Calculated properties

[r²SCAN] intermetallic VMn2Ga5 (space group I4/mmm, tetragonal): electrons per atom (filled shells, Ga 4p) = 2.3, band centre from the Fermi level (filled shells, Ga 4p) = -4.27 eV
[r2SCAN+rVV10] ScSr2O3Br (space group P4/nmm, tetragonal): electrons per atom (filled shells, Sc 3d) = 1.3, band centre from the valence band top (filled shells, Sc 3d) = -2.05 eV, electrons per atom (filled shells, O 2p) = 5.2, band centre from the valence band top (filled shells, O 2p) = -1.47 eV, electrons per atom (filled shells, Br 4p) = 5.7, band centre from the valence band top (filled shells, Br 4p) = -2.08 eV
[r²SCAN] Tl2Ti2O5 (space group C2/m): electrons per atom (filled shells, Tl 6s) = 1.8, band centre from the valence band top (filled shells, Tl 6s) = -3.10 eV, electrons per atom (filled shells, Tl 6p) = 0.7, band centre from the valence band top (filled shells, Tl 6p) = -2.93 eV, electrons per atom (filled shells, Ti 3d) = 2.0, band centre from the valence band top (filled shells, Ti 3d) = -3.04 eV
[r²SCAN] Rb2Cu2TiS4 (rubidium copper titanium sulfide) (space group P42/mcm, tetragonal): electrons per atom (filled shells, S 3p) = 4.9, band centre from the valence band top (filled shells, S 3p) = -2.99 eV
[r²SCAN] intermetallic Ag8InAl2 (space group P-1, triclinic): electrons per atom (filled shells, Ag 4d) = 9.8, band centre from the Fermi level (filled shells, Ag 4d) = -5.30 eV, electrons per atom (filled shells, In 5s) = 1.4, band centre from the Fermi level (filled shells, In 5s) = -5.83 eV, electrons per atom (filled shells, In 5p) = 2.5, band centre from the Fermi level (filled shells, In 5p) = -3.17 eV
[r²SCAN] Er3Fe4Ge4 (erbium iron germanide) (space group Immm, orthorhombic): electrons per atom (filled shells, Er 5d) = 2.3, band centre from the Fermi level (filled shells, Er 5d) = -2.80 eV, electrons per atom (filled shells, Fe 3d) = 6.7, band centre from the Fermi level (filled shells, Fe 3d) = -2.64 eV, electrons per atom (filled shells, Ge 4s) = 1.4, band centre from the Fermi level (filled shells, Ge 4s) = -9.20 eV
[r2SCAN+rVV10] K4SnSiSe6 (space group P1): electrons per atom (filled shells, K 3p) = 6.0, band centre from the valence band top (filled shells, K 3p) = -13.02 eV, electrons per atom (filled shells, Sn 5s) = 1.2, band centre from the valence band top (filled shells, Sn 5s) = -7.65 eV, electrons per atom (filled shells, Sn 5p) = 2.1, electrons per atom (filled shells, Si 3p) = 2.3
[r²SCAN] Pd12Cu6Se (palladium copper selenide) (space group R-3, rhombohedral): electrons per atom (filled shells, Pd 4d) = 9.4, band centre from the Fermi level (filled shells, Pd 4d) = -2.57 eV, electrons per atom (filled shells, Cu 3d) = 9.8, band centre from the Fermi level (filled shells, Cu 3d) = -2.08 eV, electrons per atom (filled shells, Se 4p) = 4.1, band centre from the Fermi level (filled shells, Se 4p) = -5.39 eV
[r²SCAN] SrSc2Pt2 (space group I4/mmm): electrons per atom (filled shells, Sc 3d) = 1.8, band centre from the Fermi level (filled shells, Sc 3d) = -2.42 eV, electrons per atom (filled shells, Pt 5d) = 9.1, band centre from the Fermi level (filled shells, Pt 5d) = -3.83 eV
[r2SCAN+rVV10] C12H14CdN4O7S (space group Cc, monoclinic): electrons per atom (filled shells, N 2p) = 2.6, band centre from the valence band top (filled shells, N 2p) = -6.00 eV, electrons per atom (filled shells, H 1s) = 0.6, band centre from the valence band top (filled shells, H 1s) = -5.66 eV, electrons per atom (filled shells, S 3p) = 4.0, band centre from the valence band top (filled shells, S 3p) = -2.56 eV
[r²SCAN] intermetallic LaCuGaAl2 (space group Imm2, orthorhombic): electrons per atom (filled shells, Ga 4s) = 1.1, band centre from the Fermi level (filled shells, Ga 4s) = -6.51 eV, electrons per atom (filled shells, Ga 4p) = 2.3, band centre from the Fermi level (filled shells, Ga 4p) = -3.03 eV, electrons per atom (filled shells, Al 3p) = 2.2, band centre from the Fermi level (filled shells, Al 3p) = -3.02 eV
[r²SCAN] Ca2Ag3GaSn4 (space group P-4m2): electrons per atom (filled shells, Sn 5s) = 1.5, band centre from the Fermi level (filled shells, Sn 5s) = -7.57 eV, electrons per atom (filled shells, Sn 5p) = 3.2, band centre from the Fermi level (filled shells, Sn 5p) = -2.93 eV